Compound	Space group	Case	Method	Remark	Result
tetragonal (P42/nmc) HfO2 with K on 6.25% of the cation sites and compensating vacancies on 4.69% of the O sites	-	stress-free, one quasi-random Hf30K2O61 cell	hybrid DFT (HSE06)	not checked against measurements; the tetragonal cell is distorted, and is tetragonal only on average	calculated electronic band gap (counting any defect levels) 6.04 eV
Co(CH<sub>3</sub>CH(CH<sub>3</sub>)NC(CH<sub>3</sub>)NC(CH<sub>3</sub>)CH<sub>3</sub>)* → Co* + CH<sub>3</sub>CH(CH<sub>3</sub>)NC(CH<sub>3</sub>)NC(CH<sub>3</sub>)CH<sub>3</sub>* on Co/Si-terminated CoSi(100)	-	-	RPBE//rev-vdW-DF2	the path may rise further; only an estimate, as no saddle converged	energy barrier for the surface reaction from the adsorbed initial state 1.01 eV
the aqueous cleavage of the Si-H bond of SiH(GeH3)2-H (a cluster model of SiGe) by OH⁻ with N(CH3)4⁺	-	3 further explicit waters, etchant at 1 mol/L, its parts already together, associative path	ωB97M-V/C-PCM//B3LYP-D4	this method missed its lab check; the change with temperature is unreliable; rough, as its top isn't a saddle	decadic logarithm of the Eyring–Polanyi rate per bond in s⁻¹ at 80 °C with the pre-formed etchant complex at 1 mol dm⁻³ 3.0
HfZrO<sub>4</sub> (hafnium zirconate)	Pc	N–Ti complex (N<sub>O</sub>–Ti<sub>Hf</sub>), polar orthorhombic phase, Hf and Zr in alternate (001) planes, charge 0, spin 1/2, on the O site with 2 Hf and 1 Zr at a mean 2.11 Å, about C1 symmetry, nucleus: O with 2 Zr at 2.03 to 2.15 Å and 1 Hf at 2.14 Å, 2.88 Å from the atom with the most spin	hybrid DFT (HSE06)	this charge is never the stable one	N<sub>p</sub>↑ − N<sub>p</sub>↓ in the atom's PAW sphere 0.014 electrons